Simulation summary

r2SCAN + SOC run on WCrMn [Imma] finished: magnetic anisotropy constant = 7.46 MJ/m³, magnetic anisotropy energy = 1.2 meV per magnetic atom
r2SCAN + SOC run on orthorhombic Rb2CrCl4F2 [#69] finished: magnetic anisotropy constant = 0.035 MJ/m³, magnetic anisotropy energy = 0.047 meV per magnetic atom
r2SCAN + SOC run on orthorhombic La2MnGe3 [#25] finished: magnetic anisotropy constant = 0.099 MJ/m³, magnetic anisotropy energy = 0.088 meV per magnetic atom
r2SCAN + SOC run on orthorhombic Fe3Pd13 [#38] finished: magnetic anisotropy constant = 0.17 MJ/m³, magnetic anisotropy energy = 0.082 meV per magnetic atom, magnetic anisotropy field = 0.59 T, magnetic hardness parameter = 0.64, bound on the energy product = 102 kJ/m³
r2SCAN + SOC run on eldfellite (sodium iron(III) sulfate) finished: magnetic anisotropy constant = 0.059 MJ/m³, magnetic anisotropy energy = 0.054 meV per magnetic atom
r2SCAN + SOC run on NbCo5Ga4 [P4/mmm] finished: magnetic anisotropy constant = 0.24 MJ/m³, magnetic anisotropy energy = 0.036 meV per magnetic atom
r2SCAN + SOC run on tetragonal Ti4FeCo [#123] finished: magnetic anisotropy constant = 0.049 MJ/m³, magnetic anisotropy energy = 0.013 meV per magnetic atom
r2SCAN + SOC run on tetragonal Mn2FeZnN [#123] finished: magnetic anisotropy constant = 0.052 MJ/m³, magnetic anisotropy energy = 0.0064 meV per magnetic atom
r2SCAN + SOC run on Ti3TaFe2 [P4/mmm] finished: magnetic anisotropy constant = -0.23 MJ/m³, magnetic anisotropy energy = -0.042 meV per magnetic atom
r2SCAN + SOC run on hexagonal Sc2Co12P7 [#174] finished: magnetic anisotropy constant = 0.23 MJ/m³, magnetic anisotropy energy = 0.12 meV per magnetic atom, magnetic anisotropy field = 2.0 T, magnetic hardness parameter = 1.80, bound on the energy product = 18 kJ/m³
r2SCAN + SOC run on tetragonal LiFeI4 [#112] finished: magnetic anisotropy constant = 0.11 MJ/m³, magnetic anisotropy energy = 0.16 meV per magnetic atom
r2SCAN + SOC run on rhombohedral ScFe6Ge4 [#166] finished: magnetic anisotropy constant = -0.46 MJ/m³, magnetic anisotropy energy = -0.071 meV per magnetic atom
r2SCAN + SOC run on Ni9Pt2Sb [P4/mmm] finished: magnetic anisotropy constant = 0.079 MJ/m³, magnetic anisotropy energy = 0.0089 meV per magnetic atom
r2SCAN + SOC run on hexagonal VRhAs [#189] finished: magnetic anisotropy constant = 0.29 MJ/m³, magnetic anisotropy energy = 0.079 meV per magnetic atom
r2SCAN + SOC run on hexagonal Zr2Fe3Ga [#194] finished: magnetic anisotropy constant = 0.78 MJ/m³, magnetic anisotropy energy = 0.15 meV per magnetic atom
r2SCAN + SOC run on monoclinic MnNi8Al2 [#12] finished: magnetic anisotropy constant = 0.46 MJ/m³, magnetic anisotropy energy = 0.12 meV per magnetic atom, magnetic anisotropy field = 1.8 T, magnetic hardness parameter = 1.16, bound on the energy product = 86 kJ/m³
r2SCAN + SOC run on orthorhombic LaCo5P2 [#71] finished: magnetic anisotropy constant = 0.0065 MJ/m³, magnetic anisotropy energy = 0.0011 meV per magnetic atom
r2SCAN + SOC run on rhombohedral GdAB [#155] finished: magnetic anisotropy constant = -0.086 MJ/m³, magnetic anisotropy energy = -0.098 meV per magnetic atom
r2SCAN + SOC run on hexagonal MoFeGa [#189] finished: magnetic anisotropy constant = 0.85 MJ/m³, magnetic anisotropy energy = 0.22 meV per magnetic atom
r2SCAN + SOC run on tetragonal TaNiIrAl [#119] finished: magnetic anisotropy constant = 1.26 MJ/m³, magnetic anisotropy energy = 0.45 meV per magnetic atom, magnetic anisotropy field = 15 T, magnetic hardness parameter = 6.03, bound on the energy product = 9 kJ/m³
r2SCAN + SOC run on tetragonal Pd12Pt3Au [#123] finished: magnetic anisotropy constant = 0.25 MJ/m³, magnetic anisotropy energy = 0.026 meV per magnetic atom, magnetic anisotropy field = 2.6 T, magnetic hardness parameter = 2.32, bound on the energy product = 12 kJ/m³
r2SCAN + SOC run on tetragonal MnFeIr4Ga2 [#123] finished: magnetic anisotropy constant = 0.45 MJ/m³, magnetic anisotropy energy = 0.15 meV per magnetic atom, magnetic anisotropy field = 1.2 T
r2SCAN + SOC run on Cr2RuRh9 [P4/mmm] finished: magnetic anisotropy constant = -0.095 MJ/m³, magnetic anisotropy energy = -0.048 meV per magnetic atom
r2SCAN + SOC run on orthorhombic Pd14CuIn [#38] finished: magnetic anisotropy constant = 0.023 MJ/m³, magnetic anisotropy energy = 0.0029 meV per magnetic atom
r2SCAN + SOC run on tetragonal PdPt3 [#139] finished: magnetic anisotropy constant = -1.16 MJ/m³, magnetic anisotropy energy = -0.11 meV per magnetic atom
r2SCAN + SOC run on tetragonal Co2RhIr9 [#123] finished: magnetic anisotropy constant = 0.50 MJ/m³, magnetic anisotropy energy = 0.25 meV per magnetic atom
r2SCAN + SOC run on TiFe3Ni12 [P4/mmm] finished: magnetic anisotropy constant = -0.17 MJ/m³, magnetic anisotropy energy = -0.019 meV per magnetic atom
r2SCAN + SOC run on V3Fe2Al2 [R-3m] finished: magnetic anisotropy constant = -0.15 MJ/m³, magnetic anisotropy energy = -0.017 meV per magnetic atom
r2SCAN + SOC run on trigonal CsMnFeCl6 [#149] finished: magnetic anisotropy constant = 0.041 MJ/m³, magnetic anisotropy energy = 0.035 meV per magnetic atom
r2SCAN + SOC run on tetragonal MoPd12Sn3 [#123] finished: magnetic anisotropy constant = 0.23 MJ/m³, magnetic anisotropy energy = 0.37 meV per magnetic atom
r2SCAN + SOC run on monoclinic Ag2MnCr2Se6 [#12] finished: magnetic anisotropy constant = 0.061 MJ/m³, magnetic anisotropy energy = 0.030 meV per magnetic atom
r2SCAN + SOC run on hexagonal LuFe6Ge6 [#191] finished: magnetic anisotropy constant = -0.59 MJ/m³, magnetic anisotropy energy = -0.11 meV per magnetic atom